DFT results

Crystal & Symmetry & System & Functional & Remark & Result & lab value \\
\hline
Bi2S2Te & I4/mmm & - & r2SCAN meta-GGA & - & lowest zone-center optical phonon frequency (negative if imaginary) -64.14 cm⁻¹ & - \\
Al$_{2}$CuNiCo & P3m1 & - & EAM (force field) & - & lowest zone-center optical phonon frequency (negative if imaginary) 113.3 cm⁻¹ & - \\
AlIn$_{3}$As$_{3}$P & R3m & - & GFN1-xTB (tight binding) & - & mean atomic volume 25.4 Å³ per atom & - \\
AlRbC$_{2}$O$_{6}$ & R$\bar{3}$ & - & RPA@r²SCAN & - & E$_{form}$ -2.10 eV atom⁻¹ & - \\
LaNiCuGa & R3m & - & DFT (PBEsol) & - & E$_{form}$ -0.42 eV atom⁻¹ & - \\
NbB$_{4}$ & P6$_{3}$/mmc & - & DFT (PBEsol) & without LO-TO splitting & highest Γ-point phonon frequency 922 cm⁻¹ & - \\
Bi$_{3}$Cd$_{2}$Mg$_{2}$Li$_{4}$Sb & Fmm2 & - & PET-MAD-S 1.6 (machine-learned potential) & - & mean atomic volume 25.9 Å³ per atom & - \\
Zr$_{2}$TiSe$_{3}$S$_{3}$ & P1 & - & rVV10 & - & Voigt–Reuss–Hill shear modulus 23.15 GPa; E$_{Hill}$ 57.56 GPa; Hill-averaged Poisson ratio 0.243 & - \\
Cs$_{2}$KP & Fm$\bar{3}$m & - & optPBE-vdW & without LO-TO splitting & highest Γ-point phonon frequency 117 cm⁻¹ & - \\
cadmium diarsenide & I4$_{1}$22 & -2.25% uniaxial strain along [110] & r2SCAN meta-GGA & - & mean atomic volume 25.1 Å³ per atom & - \\
Ni$_{5}$SiAs & P4/mmm & +1% uniaxial strain along [001] & HSE06 hybrid DFT & - & DOS near E$_{F}$ (about ±0.2 eV) 0.373 states/eV per atom; strain energy E$_{s}$ 0.396 meV atom⁻¹; uniaxial stress σ (positive in tension) 1.202 GPa & - \\
Na$_{2}$KAsS$_{4}$ & I$\bar{4}$2m & - & DFT-LDA & - & conduction-band effective mass 0.64 mₑ & - \\
Al$_{2}$Ga$_{2}$BAs$_{5}$ & R3m & +0.5% biaxial strain in the (10-10) plane & PBEsol+D3(BJ) & doubtful: the gap is so narrow that the bands may be crossed or inverted & computed E$_{g}$ 0.14 eV & - \\
K$_{4}$SiCN$_{4}$ & C2/m & - & r2SCAN meta-GGA & doubtful & direction-averaged hole mass m$_{h}$ (harmonic mean) 3.839 mₑ & - \\
Al$_{5}$GaSbAs$_{5}$ & P3m1 & -1.5% biaxial strain in the (0001) plane & r2SCAN meta-GGA & - & mean atomic volume 23.3 Å³ per atom & - \\
Pb$_{4}$CGe$_{3}$ & P$\bar{4}$m2 & +1.5% biaxial strain in the (001) plane & DFT (PBEsol) & - & computed E$_{g}$ 0.00 eV & - \\
Zr$_{3}$SSe$_{5}$ & P3m1 & -1% biaxial strain in the (0001) plane & r²SCAN+D3(BJ) & without LO-TO splitting & highest Γ-point phonon frequency 322 cm⁻¹ & - \\
MgZrF6 & Fm-3m & - & DFT-LDA & - & mean atomic volume 15.3 Å³ per atom & - \\
ordered Sn$_{0.5}$Ge$_{0.5}$ & P3m1 & +1.5% biaxial strain in the (11-20) plane, other dimensions held & MACE-MPA-0+D3(BJ) (machine-learned potential) & - & strain energy E$_{s}$ 5.179 meV atom⁻¹; mean in-plane stress σ$_{∥}$ (positive = tensile) 1.865 GPa & - \\
arsenic triselenide & P$\bar{3}$m1 & at 2 GPa & vdW-DF2 & - & computed E$_{g}$ 0.31 eV & As2Se3 (amorphous) at ambient pressure: optical gap = 1.76 eV (Tauc plot) \\
NaScGeO4 & I-4 & - & SevenNet-l3i5 (machine-learned potential) & without LO-TO splitting & highest Γ-point phonon frequency 789 cm⁻¹ & - \\
Cs$_{2}$SiAsP & Ima2 & - & PET-OMAD-S+D3(BJ) (machine-learned potential) & - & mean atomic volume 31.0 Å³ per atom & - \\
cubic ReO3 & Pm-3m & - & r2SCAN meta-GGA & - & electron-phonon coupling constant λ 0.232; 300 K electron mean free path 22.94 nm & - \\
BiTe$_{2}$ & C2/m & - & PET-OMat-S (machine-learned potential) & - & lowest zone-center optical phonon frequency (negative if imaginary) 29.92 cm⁻¹ & - \\